{"formula": "Ge vacancy with added 3 H near the interface of pseudomorphic Si0.5Ge0.5 on Si(001)", "case": "in the Si₀.₅Ge₀.₅, 3.5 Å away from interface 1", "xc": "r2SCAN", "remark": "one site in one model; this method missed its lab check", "Si-H bond length (charge state -1) [Å]": 1.471, "harmonic Si-H stretch wavenumber (charge state -1) [cm-1]": 2272, "anharmonic Si-H stretch wavenumber (charge state -1) [cm-1]": 2192, "harmonic Si-D stretch wavenumber (charge state -1) [cm-1]": 1635, "anharmonic Si-D stretch wavenumber (charge state -1) [cm-1]": 1593}